First-principles data

formula & space group & method & result \\
\hline
BaSrGeO4 & P212121 & r2SCAN meta-GGA & effective mass of electrons 0.42 m₀ \\
G-phase Zr6Co7Al16 & - & r2SCAN meta-GGA & Zr-4d N(E_F) per eV per Zr atom 0.71; Co-3d N(E_F) per eV per Co atom 0.69; Al-3p N(E_F) per eV per Al atom 0.20 \\
ordered Rb0.5Na0.5GeAs & P3m1 & r²SCAN+rVV10 & effective mass of electrons 0.28 m₀ \\
CsLiPu2S4 & Cmcm & r²SCAN+rVV10 & cesium electric field gradient (V_zz) -4.68 ×10²¹ V/m²; asymmetry parameter η of the Cs EFG tensor 0.69; magnitude of the Cs quadrupole coupling constant 0.388 MHz; highest Cs NQR frequency 0.079 MHz; lithium electric field gradient (V_zz) -0.072 ×10²¹ V/m²; asymmetry parameter η of the Li EFG tensor 0.50 \\
K4Si(P2S6)2 & C2/c & r²SCAN+rVV10 & K 3p orbital occupancy per atom 6.0; K 3p-band center vs. VBM (occupied states) -12.69 eV; Si 3p orbital occupancy per atom 2.2; P 3p orbital occupancy per atom 2.9; S 3p orbital occupancy per atom 4.6; S 3p-band center vs. VBM (occupied states) -2.15 eV \\
BaSrMnO4 & I4mm & r²SCAN+U & G-modulus 67.1 GPa; modulus of elasticity in tension 169 GPa; lateral contraction ratio ν 0.26; density ρ 5.92 g cm⁻³; modulus of hydrostatic compression 117 GPa; universal anisotropy index A^U 0.35 \\
YPd2Zn9 & I41/amd & r2SCAN meta-GGA & interband contribution to ε_2 at 0.5 eV 163; interband contribution to ε_2 at 0.75 eV 66; interband contribution to ε_2 at 1 eV 40; interband contribution to ε_2 at 1.25 eV 26; interband contribution to ε_2 at 1.5 eV 26; interband contribution to ε_2 at 2 eV 19 \\
PNH3F5 & P21/c & r²SCAN+rVV10 shifted to the HSE06 gap & static index of refraction (electronic only) 1.43; electronic dielectric constant 2.05; real part of the complex refractive index at 589 nm 1.44; optical birefringence (λ → ∞) 0.005; birefringence Δn at 589 nm 0.005; Abbe's number 130 \\
RbLaPdO3 & C2/m & r2SCAN meta-GGA & effective mass of electrons 0.49 m₀ \\
Ca2Cd3O5 & C2/m & r2SCAN meta-GGA & effective mass of electrons 0.27 m₀ \\
CrTiSe4 & P2/m & r²SCAN+rVV10 & average volume per atom 21.1 A^3/atom \\
Mg4Zn2In5 & P2/m & r2SCAN meta-GGA & G-modulus 15.5 GPa; modulus of elasticity in tension 42.0 GPa; lateral contraction ratio ν 0.36; density ρ 5.61 g cm⁻³; modulus of hydrostatic compression 49.4 GPa; universal anisotropy index A^U 0.52 \\
RbMgAlS3 & Cmcm & r²SCAN shifted to the HSE06 gap & RI at 589 nm (along a) 2.04; n (E ∥ b, λ = 589 nm) 2.01; c-axis refractive index at 589 nm 2.07 \\
KAg2SbBr8 & P-1 & r²SCAN+rVV10 & potassium electric field gradient (V_zz) 1.68 ×10²¹ V/m²; asymmetry parameter η of the K EFG tensor 0.81; magnitude of the K quadrupole coupling constant 2.45 MHz; highest K NQR frequency 1.35 MHz; silver electric field gradient (V_zz) -5.90 ×10²¹ V/m²; asymmetry parameter η of the Ag EFG tensor 0.38 \\
K6Br5F & C2/m & HSE06 hybrid DFT & theoretical smallest direct band-gap energy E_g,dir 5.59 eV; theoretical band gap in the presence of spin-orbit coupling 5.43 eV; theoretical smallest same-k valence-to-conduction gap with SOC 5.43 eV \\
Zr6CuAg & I4/mmm & r2SCAN meta-GGA & interband contribution to ε_2 at 0.5 eV 85; interband contribution to ε_2 at 0.75 eV 56; interband contribution to ε_2 at 1 eV 54; interband contribution to ε_2 at 1.25 eV 42; interband contribution to ε_2 at 1.5 eV 34; interband contribution to ε_2 at 2 eV 22 \\